First-principles data

MnCoGa2 (space group P4/mmm) by r2SCAN → electric field gradient V_zz at Mn 4.36 ×10²¹ V/m², asymmetry parameter of the electric field gradient at Mn 0.00, absolute value of eQV_zz/h at the manganese nucleus 34.8 MHz, highest Mn NQR frequency 10.4 MHz, electric field gradient V_zz at Co 0.94 ×10²¹ V/m², asymmetry parameter of the electric field gradient at Co 0.00
rhombohedral Sb2Te3 by r2SCAN+rVV10 → m_e* in the ab plane 0.12 m_e, electron effective mass along the c axis 0.34 m_e